Computed values

compound	system	functional	remark	relaxation energy (charge -2, from the geometry of charge -3) [eV]	Huang Rhys factor (charge -2, from the geometry of charge -3)	effective phonon energy (charge -2, along the -2/-3 configuration coordinate) [meV]	effective phonon energy (charge -3, along the -2/-3 configuration coordinate) [meV]
monoclinic hafnium dioxide	hafnium vacancy next to the oxygen vacancy (VHf–VO), O site in a shell of 3 Hf, mean radius 2.08 Å, charge states -2 and -3 with net moments of 0 μB and 1 μB respectively, the -3 state being metastable	HISS	such values missed their lab check	1.56	52	27	27